Calculated properties

film of TiGe2(010) on DyH2(111)
functional: r2SCAN+rVV10
separation work: 1.58 J/m2
shortest interfacial contact distance: 2.02 Å
ΔΦ (TiGe2 relative to DyH2): 1.70 eV

Fddd InOF(100) on R-3c CaCO3(21-34), fit 3
functional: r2SCAN+rVV10
separation work: 1.40 J/m2
shortest interfacial contact distance: 2.08 Å
interface dipole Δ: 0.837 eV

P6/mmm TaB2(10-12) on Cmcm YGe3(010)
functional: r2SCAN+rVV10
separation work: 3.61 J/m2
shortest interfacial contact distance: 2.22 Å
ΔΦ (TaB2 relative to YGe3): -0.930 eV

film of LaS(100) on Fe(100)
functional: r2SCAN+rVV10
separation work: 1.03 J/m2
shortest interfacial contact distance: 2.47 Å
ΔΦ (LaS relative to Fe): -1.70 eV

film of WSi2(001) on Pb(100)
functional: r2SCAN+rVV10
separation work: 1.83 J/m2
shortest interfacial contact distance: 2.71 Å
ΔΦ (WSi2 relative to Pb): 0.863 eV

film of TiW(111) [bcc (111)] on CaGa4O7(20-1)
functional: r2SCAN+rVV10
remark: this method failed a lab check: work of separation
separation work: 3.93 J/m2

R-3 MgPdF6(01-12) on I-42d CuInSe2(101)
functional: r2SCAN+rVV10
separation work: 0.541 J/m2
shortest interfacial contact distance: 1.92 Å
interface dipole Δ: 2.33 eV

film of CsH(111) on Ag3PSe4(010)
functional: r2SCAN+rVV10
separation work: 0.202 J/m2
shortest interfacial contact distance: 3.68 Å
interface dipole Δ: -2.06 eV

film of TiN(100) on RuAl(100), lattice match 2
functional: r2SCAN+rVV10
separation work: 3.62 J/m2
shortest interfacial contact distance: 2.17 Å
ΔΦ (TiN relative to RuAl): -1.58 eV

litharge-structured SnO(001)–Bi(0001) interface
functional: r2SCAN+rVV10
remark: this method failed a lab check: a work of adhesion's change between two substrates
ideal work of separation (W_sep): 0.350 J/m2
work of adhesion (lesser of the work of separation and twice the metal surface energy): 0.346 J/m2
Young–Dupré contact angle: 83.6 °

film of Ge2Sb2Te5(0001) on Au2O3(010), lattice match 2
functional: r2SCAN+rVV10
separation work: 1.01 J/m2
shortest interfacial contact distance: 2.20 Å
interface dipole Δ: -1.73 eV

film of NbRuSb(100) on InP(100), lattice match 2
functional: r2SCAN+rVV10
separation work: 2.33 J/m2
shortest interfacial contact distance: 2.34 Å
interface dipole Δ: -0.307 eV

film of In(101) on NiAl(110), lattice match 2
functional: r2SCAN+rVV10
separation work: 1.76 J/m2
shortest interfacial contact distance: 2.63 Å
ΔΦ (In relative to NiAl): -0.855 eV

film of trigonal La2O3(0001) on La2Si2O7(001)
functional: r2SCAN+rVV10
separation work: 1.38 J/m2
shortest interfacial contact distance: 2.17 Å
interface dipole Δ: -1.12 eV

film of InNbO4(110) on InGaAs2(100) [zincblende (110)]
functional: r2SCAN+rVV10
separation work: 0.632 J/m2
shortest interfacial contact distance: 1.90 Å
interface dipole Δ: 0.162 eV

film of YNi2(100) on CaZnF4(001)
functional: r2SCAN+rVV10
remark: this method failed a lab check: work of separation
separation work: 2.88 J/m2